Computed values

Crystal & Symmetry & Method & Result \\
\hline
MoRuRhIr & Pmmm & DFT (r2SCAN) & Mo-4d N(E$_F$) per eV per Mo atom 0.66; Ru-4d N(E$_F$) per eV per Ru atom 0.61; Rh-4d N(E$_F$) per eV per Rh atom 0.36; Ir-5d N(E$_F$) per eV per Ir atom 0.42 \\
Pt15 Sb1 Zn4 & P4/mmm, #123 & DFT (r2SCAN) & Pt-5d N(E$_F$) per eV per Pt atom 0.83; Zn-3d N(E$_F$) per eV per Zn atom 0.017; Sb-5s N(E$_F$) per eV per Sb atom 0.027; Sb-5p N(E$_F$) per eV per Sb atom 0.14 \\
SrMgAl2Ge2 & P-3m1 & DFT (r2SCAN) & Sr-4d N(E$_F$) per eV per Sr atom 0.28; Al-3p N(E$_F$) per eV per Al atom 0.33; Ge-4s N(E$_F$) per eV per Ge atom 0.052; Ge-4p N(E$_F$) per eV per Ge atom 0.13 \\
Pt9 Sc1 Ta2 & P4/mmm, #123 & DFT (r2SCAN) & Sc-3d N(E$_F$) per eV per Sc atom 0.21; Ta-5d N(E$_F$) per eV per Ta atom 1.67; Pt-5d N(E$_F$) per eV per Pt atom 0.26 \\
HfTaNi6 & P-6m2 & DFT (r2SCAN) & Hf-5d N(E$_F$) per eV per Hf atom 0.26; Ta-5d N(E$_F$) per eV per Ta atom 0.55; Ni-3d N(E$_F$) per eV per Ni atom 0.30 \\
Ca1 Co1 Ru1 Si2 & I-4m2, #119 & DFT (r2SCAN) & Ca-3d N(E$_F$) per eV per Ca atom 0.43; Co-3d N(E$_F$) per eV per Co atom 0.74; Ru-4d N(E$_F$) per eV per Ru atom 0.68; Si-3p N(E$_F$) per eV per Si atom 0.27 \\
VIrPtZn & P4mm & DFT (r2SCAN) & V-3d N(E$_F$) per eV per V atom 0.74; Ir-5d N(E$_F$) per eV per Ir atom 0.26; Pt-5d N(E$_F$) per eV per Pt atom 0.25; Zn-3d N(E$_F$) per eV per Zn atom 0.009 \\
Pb1 Pu3 & Pm-3m, #221 & DFT (r2SCAN) & Pu-6d N(E$_F$) per eV per Pu atom 0.27; Pu-5f N(E$_F$) per eV per Pu atom 2.73; Pb-6s N(E$_F$) per eV per Pb atom 0.007; Pb-6p N(E$_F$) per eV per Pb atom 0.11 \\
ZrPd2Al5 & I4/mmm & DFT (r2SCAN) & Zr-4d N(E$_F$) per eV per Zr atom 0.27; Pd-4d N(E$_F$) per eV per Pd atom 0.17; Al-3p N(E$_F$) per eV per Al atom 0.13 \\
Sc1 Zn6 Zr3 & P2$_1$/m, #11 & DFT (r2SCAN) & Sc-3d N(E$_F$) per eV per Sc atom 0.86; Zr-4d N(E$_F$) per eV per Zr atom 1.07; Zn-3d N(E$_F$) per eV per Zn atom 0.014 \\
Ca2 La1 Zn2 & Cmcm, #63 & DFT (r2SCAN) & Ca-3d N(E$_F$) per eV per Ca atom 0.58; La-5d N(E$_F$) per eV per La atom 0.82; La-4f N(E$_F$) per eV per La atom 0.13; Zn-3d N(E$_F$) per eV per Zn atom 0.007 \\
Ag1 Ba1 Pt1 & P-6m2, #187 & DFT (r2SCAN) & Ba-5d N(E$_F$) per eV per Ba atom 0.29; Pt-5d N(E$_F$) per eV per Pt atom 0.24; Ag-4d N(E$_F$) per eV per Ag atom 0.069 \\